{"compound": "Cd4Zn4S7Se", "space_group": "P3m1", "method": "Stillinger-Weber (force field)", "lowest zone-centre optic mode frequency (negative when imaginary) [cm⁻¹]": 31.60}
{"compound": "MoTiN2", "space_group": "No. 187", "system": "lattice parameters set to ZrTiN2 values", "method": "LDA", "near-Fermi-level density of states (DOS, window half-width ≈ 0.2 eV) [states/eV per atom]": 0.690, "mean carrier speed at the Fermi energy [10⁵ m/s]": 3.100}
{"compound": "Ca2CdH6", "space_group": "No. 139", "method": "PET-OMAD-S (machine-learned potential)", "elastic stiffness c44 [GPa]": 2.31, "ν_VRH": 0.393}
{"compound": "Mn3SnC", "space_group": "No. 221", "system": "biaxially strained by +2.4% in the (111) plane", "method": "MACE-MPA-0 (machine-learned potential)", "E(ε) − E(0) [meV/atom]": 7.978, "average in-plane stress (tensile positive) [GPa]": 4.179}